Compound, Symmetry, Functional, Result
Cl6 Ho1 Mg1 Rb1, No. 163, r2SCAN+rVV10, electron density of states mass 5.9 m_e; effective density of conduction states at 300 K 3.6e+20 per cm³; distance to the next conduction band 0.00 eV; hole mass 7.0 m_e; hole density of states mass 14 m_e; effective density of valence states at 300 K 1.3e+21 per cm³
Cl1 Cs2 O1 Rb1, No. 63, r2SCAN+rVV10, electron density of states mass 0.43 m_e; effective density of conduction states at 300 K 7.1e+18 per cm³; distance to the next conduction band 0.91 eV; hole mass 5.2 m_e; hole density of states mass 8.1 m_e; effective density of valence states at 300 K 5.8e+20 per cm³
Cr1 I1 K1 O6, No. 14, r2SCAN+rVV10, electron density of states mass 6.9 m_e; effective density of conduction states at 300 K 4.5e+20 per cm³; distance to the next conduction band 0.00 eV; hole mass 16 m_e; hole density of states mass 13 m_e; effective density of valence states at 300 K 1.1e+21 per cm³
Cs2 S2 Se1 Sn2, No. 12, r2SCAN+rVV10, electron density of states mass 3.3 m_e; effective density of conduction states at 300 K 1.5e+20 per cm³; distance to the next conduction band 0.56 eV; hole mass 0.57 m_e; hole density of states mass 0.96 m_e; effective density of valence states at 300 K 2.3e+19 per cm³
KBa4Cl10, C2/m, r2SCAN+rVV10, electron density of states mass 8.0 m_e; effective density of conduction states at 300 K 5.6e+20 per cm³; distance to the next conduction band of its spin 4.61 eV; distance to the conduction bottom of the other spin 4.69 eV; hole mass 30 m_e; hole density of states mass 5.3 m_e
Ag1 F6 In1 Zn1, No. 163, r2SCAN, electron density of states mass 0.50 m_e; effective density of conduction states at 300 K 8.9e+18 per cm³; distance to the next conduction band 1.34 eV; hole mass 5.9 m_e; hole density of states mass 18 m_e; effective density of valence states at 300 K 2e+21 per cm³
Ba3Sb2, P-3m1, r2SCAN+rVV10, electron density of states mass 0.61 m_e; effective density of conduction states at 300 K 1.2e+19 per cm³; distance to the next conduction band 1.26 eV; hole mass 0.37 m_e; hole density of states mass 0.45 m_e; effective density of valence states at 300 K 7.6e+18 per cm³
Ba1 Ni1 O5 Tm2, No. 71, r2SCAN+U, electron density of states mass 0.73 m_e; effective density of conduction states at 300 K 1.6e+19 per cm³; distance to the next conduction band of its spin 0.74 eV; hole mass 1.6 m_e; hole density of states mass 2.6 m_e; effective density of valence states at 300 K 1e+20 per cm³
C₉H₁₇NO₂, No. 2, r2SCAN+rVV10, electron density of states mass 4.8 m_e; effective density of conduction states at 300 K 2.6e+20 per cm³; distance to the next conduction band 0.21 eV; hole mass 13 m_e; hole density of states mass 11 m_e; effective density of valence states at 300 K 8.7e+20 per cm³
C₁₀H₁₇ON, No. 1, r2SCAN+rVV10, electron density of states mass 4.0 m_e; effective density of conduction states at 300 K 2e+20 per cm³; distance to the next conduction band 0.11 eV; hole mass 13 m_e; hole density of states mass 14 m_e; effective density of valence states at 300 K 1.4e+21 per cm³
C12H11NO3S2, P21, r2SCAN+rVV10, electron density of states mass 20 m_e; effective density of conduction states at 300 K 2.2e+21 per cm³; distance to the next conduction band 0.00 eV; hole density of states mass 21 m_e; effective density of valence states at 300 K 2.5e+21 per cm³; distance to the next valence band 0.00 eV
Rb3Np2PuSe6, C2/m, r2SCAN+rVV10, electron density of states mass 7.9 m_e; effective density of conduction states at 300 K 5.5e+20 per cm³; distance to the next conduction band of its spin 0.05 eV; distance to the conduction bottom of the other spin 0.82 eV; hole mass 2.0 m_e; hole density of states mass 4.5 m_e
Pu1 S6 Sc2 Tl3, No. 12, r2SCAN, electron density of states mass 15 m_e; effective density of conduction states at 300 K 1.4e+21 per cm³; distance to the next conduction band of its spin 0.00 eV; hole density of states mass 16 m_e; effective density of valence states at 300 K 1.6e+21 per cm³; distance to the next valence band of its spin 0.14 eV
hydronium hydrogen sulfate, No. 19, r2SCAN+rVV10, electron density of states mass 0.52 m_e; effective density of conduction states at 300 K 9.3e+18 per cm³; distance to the next conduction band 2.11 eV; hole mass 14 m_e; hole density of states mass 18 m_e; effective density of valence states at 300 K 1.9e+21 per cm³
Na4Sc3AlO8, R-3m, r2SCAN, electron density of states mass 0.93 m_e; effective density of conduction states at 300 K 2.2e+19 per cm³; distance to the next conduction band 0.32 eV; hole mass 1.9 m_e; hole density of states mass 4.3 m_e; effective density of valence states at 300 K 2.3e+20 per cm³
O7 Ti2 Tl2, No. 12, r2SCAN, electron density of states mass 0.91 m_e; effective density of conduction states at 300 K 2.2e+19 per cm³; distance to the next conduction band 0.98 eV; hole mass 1.8 m_e; hole density of states mass 3.2 m_e; effective density of valence states at 300 K 1.4e+20 per cm³